Simulation summary

With r2SCAN on HSE06 geometries, we obtain for a vacancy–tellurium defect pair (v_Ga–Te_P) in gallium monophosphide (GaP) (charge +1, spin 3/2, about C3v symmetry, nucleus: Ga with 4 P at 2.35 to 2.37 Å, 2.36 Å from the atom with the most spin, mean of 3 alike) (remark: the ground state is unsure) a spin density integrated over the atom's Voronoi cell of 0.012 electrons. With r2SCAN+rVV10, we obtain for the reaction N-H* + Ti(NMe2)4 → N-Ti(NMe2)3* + HNMe2 (first ligand exchange) on Si(100)-(2×1) fully terminated by H–Si–Si–NH2 dimers, all oriented the same way along the row (1.18 nm² cell) (remark: its k-points omit Γ, so the gap may be too wide) a vacuum-aligned highest occupied eigenvalue of the initial slab of -4.53 eV, a lowest unoccupied eigenvalue of the slab prior to the step (E_vac = 0) of -3.01 eV and an ε_HOMO of the product slab relative to the vacuum level after removal of any volatile product of -4.06 eV. Calculations on an O atom (of a hydroxyl; neighbours Ga at 1.84 Å (which has 4 O), Ga at 1.95 Å (4 O); H at 1.002 Å; 1.0 Å from the defect) at an O vacancy holding two H (charge +2; as one H on metal and a hydroxyl; the missing O was bonded to 3 Ga; nearest metals Ga at 1.8 Å, Ga at 2.1 Å, Ga at 2.1 Å, Ga at 3.1 Å and Ga at 3.6 Å) in amorphous In-Ga oxide (In:Ga = 1:5) with r2SCAN (remark: not checked against measurements; a learned potential made the glass; without the cell's charged background, about 0.2 eV higher per unit of positive charge; with the core hole its sign may differ) yield an initial-state ΔBE(O 1s) vs. the O mean in the defect-free film of 1.00 eV and a ΔEB(O 1s, initial state) with respect to the same site in the defect-free cell of 1.54 eV. With HSE06, we obtain for a vacancy–zinc defect pair (v_Ga–Zn_Ga) in gallium monoarsenide (GaAs) (net spin 2 μB at charge 0 and 1 μB at charge -1) (remark: the same atoms are lower as another defect; it has rearranged away from the named sites; such energies were too low in their lab check) an Eem for electron capture at q = 0 (vertical, if radiative) of 0.28 eV, an E_opt (vertical), electron photoionization to the conduction band from charge -1 of 1.33 eV and a vertical valence-band-to-defect transition energy, initial charge 0 of 1.07 eV. With ωB97M-V/SMD//B3LYP-D4, we obtain for acidic In–O hydrolysis (cluster: InCl2(H2O)-OIn(OH)2(H2O), model for: In2O3, etchant: aq. H3O⁺) (3 further explicit waters, etchant at 1 mol/L, hydrolysis) (remark: this method missed its lab check; the change with temperature is unreliable; the metal has fewer neighbors than in many solids, so may react far more easily than its film; the metal may hold too few waters; ωB97M-V's barriers on metals are below measured ones; forms with a further bridge, which can be much lower, were left out) a free energy of activation ΔG_act (80 °C, max. rise from reactants or any prior minimum) of 43.6 kJ mol⁻¹, a lg(k/s⁻¹) per bond from Eyring theory at 80 °C and c(etchant) = 1 mol/L of 6.4, a free energy of activation ΔG_act (160 °C, max. rise from reactants or any prior minimum) of 45.8 kJ mol⁻¹ and a lg(k/s⁻¹) per bond from Eyring theory at 160 °C and c(etchant) = 1 mol/L of 7.4. With r2SCAN molecular dynamics, we obtain for the recoil ejection of SO from the surface of monolayer of MoS2, then modified (S replaced by 2 O: 2.9 per nm²) (kick along the outward normal to the group SO as a whole, which has 2 S-O bonds to the surface and whose S lies 0.87 Å below the highest atom, 1.40 nm² cell at 0 K) (remark: not checked against measurements; may be off, as the trajectory didn't conserve energy well) an estimated residual outward kinetic energy of SO2 after escape, for a recoil energy of 2.449 eV of 0.06 eV. With RPBE-D3//r2SCAN+rVV10, we obtain for F2 adsorbed on bare β-Si3N4(0001) (coverage 0.67 per nm², reacted: split into 2 × F (on Si), 1 F-F bond opened) (remark: not checked against measurements; the surface is metastable, as it has a lower form) an energy change on reactive adsorption of the gas-phase molecule (negative if exothermic) of -8.10 eV. With rev-vdW-DF2, we obtain for Cu(cyclo[CCHCHCHCH]) on the Cu(111) surface (remark: an adsorbate's ring lies on the surface, and has nearly left its metal) a Bader charge on the adsorbate (net) of -0.34 e, a ΔΦ upon adsorption (1 adsorbate per 0.9 nm²) of -0.58 eV and a largest harmonic frequency of the adsorbed species of 3108 cm⁻¹.